With ωB97M-V/SMD//B3LYP-D4 with no outer waters, we obtain for aqueous [TeF2(OH)3]⁻ (distorted square pyramidal, singlet) an E_HOMO of -9.839 eV, a lowest virtual orbital energy εL (possibly a diffuse state) of 0.746 eV, an implicit solvation energy of -276.3 kJ mol⁻¹ and a dipole moment about the center of mass of 3.89 D.
Calculations on WOF(OH)₃⁻ (aq) (distorted trigonal bipyramidal, doublet) with ωB97M-V/SMD//B3LYP-D4 with no outer waters yield an E_HOMO of -7.411 eV, a lowest virtual orbital energy εL (possibly a diffuse state) of 0.856 eV, an implicit solvation energy of -287.2 kJ mol⁻¹ and a dipole moment about the center of mass of 6.27 D.
With ωB97M-V/SMD//B3LYP-D4 with no outer waters, we obtain for [Ag(C₃H₂O₄)(OH)]²⁻ dissolved in water (linear, singlet, ligand bound by 1 carboxyl O; ligand, in any protonation state: malonate) an E_HOMO of -9.035 eV, a lowest virtual orbital energy εL (possibly a diffuse state) of 0.819 eV, an implicit solvation energy of -805.8 kJ mol⁻¹ and a dipole moment about the center of mass of 13.83 D.
Calculations on [Sc(C₂H₄NO₂)₂(H₂O)₃]⁺ in aqueous solution (capped octahedral, singlet, ligand bound by 2 amine N and 2 carboxyl O; ligand, in any protonation state: glycinate) with ωB97M-V/SMD//B3LYP-D4 with no outer waters yield an E_HOMO of -10.252 eV, a lowest virtual orbital energy εL (possibly a diffuse state) of 0.456 eV, an implicit solvation energy of -482.1 kJ mol⁻¹ and a dipole moment about the center of mass of 23.41 D.
Calculations on the uncharged aqueous species [Ru(CH₂N₅)₂(H₂O)₄] (octahedral, singlet, ligand bound by 2 ring N; ligand, in any protonation state: 5-aminotetrazolate) with ωB97M-V/SMD//B3LYP-D4 with no outer waters yield an E_HOMO of -7.633 eV, a lowest virtual orbital energy εL (possibly a diffuse state) of 0.684 eV, an implicit solvation energy of -180.6 kJ mol⁻¹ and an electric dipole moment of 14.85 D.
Calculations on aqueous [Fe(C6H4O2)(OH)(H2O)2]⁻ (distorted trigonal bipyramidal, quintet, ligand bound by 2 phenolic O; ligand, in any protonation state: catecholate) with ωB97M-V/SMD//B3LYP-D4 with no outer waters yield an E_HOMO of -6.875 eV, a lowest virtual orbital energy εL (possibly a diffuse state) of 0.733 eV, an implicit solvation energy of -358.0 kJ mol⁻¹ and a dipole moment about the center of mass of 9.17 D.
With ωB97M-V/SMD//B3LYP-D4 with no outer waters, we obtain for [Bi(NO₃)₂(H₂O)₄]⁺ in aqueous solution (distorted dodecahedral, singlet, ligand bound by 4 O; ligand, in any protonation state: nitrate) an E_HOMO of -10.987 eV, a lowest virtual orbital energy εL (possibly a diffuse state) of 0.112 eV, an implicit solvation energy of -425.1 kJ mol⁻¹ and a dipole moment about the center of mass of 0.94 D.
Calculations on WO₂(C₆H₄NO₂)(OH)₂⁻ (aq) (distorted octahedral, singlet, ligand bound by 1 carboxyl O and 1 ring N; ligand, in any protonation state: picolinate) with ωB97M-V/SMD//B3LYP-D4 with no outer waters yield an E_HOMO of -10.026 eV, a lowest virtual orbital energy εL (possibly a diffuse state) of 0.092 eV, an implicit solvation energy of -317.0 kJ mol⁻¹ and a dipole moment about the center of mass of 17.35 D.